DFT results

DFT (PBE) gives Ta2VRu3 in P2/m an E_compound − E_competing phases of 18 meV/atom.
r²SCAN+rVV10 predicts that In(OH)3 (indium hydroxide) in Cc, no. 9 has an E_compound − E_competing phases of 16 meV/atom.
r²SCAN+U gives Li2Fe3O5 in P1, no. 1 an E_compound − E_competing phases of 25 meV/atom.
r2SCAN meta-GGA gives NaTaSe2 in P63/mmc, no. 194 an E_compound − E_competing phases of 15 meV/atom and an atomisation energy per atom of 4.60 eV per atom.
r²SCAN+rVV10 gives Li3TeF in Pm-3m an E_compound − E_competing phases of 69 meV/atom.
r²SCAN+rVV10 gives RbAgMgI4 in I222, no. 23 an E_compound − E_competing phases of 22 meV/atom.
r2SCAN meta-GGA gives NaVWO6 in P-1, no. 2 an E_compound − E_competing phases of 5 meV/atom.
r2SCAN meta-GGA predicts that Li8Sb2O8(O2) in P-1 has an E_compound − E_competing phases of 43 meV/atom.
r²SCAN+U gives Cs3NiO2(O2)2 in P1, no. 1 an E_compound − E_competing phases of 13 meV/atom.
r²SCAN+U predicts that K2CuMnF6 in Cmc21 has an E_compound − E_competing phases of -1 meV/atom.
r²SCAN+U predicts that Ag3NiF6 in P21/c, no. 14 has an E_compound − E_competing phases of 11 meV/atom.
r2SCAN meta-GGA predicts that SrGaSnH in P3m1, no. 156 has an E_compound − E_competing phases of -13 meV/atom and an atomisation energy per atom of 3.11 eV per atom.